Computed values

The (10-10) surface of CoNi2Si6 [P-3m1] (13.2 Å film) was studied in revPBE (remark: doubtful: it includes the strain energy of another functional's geometry), where its surface energy equals 1.46 J/m2.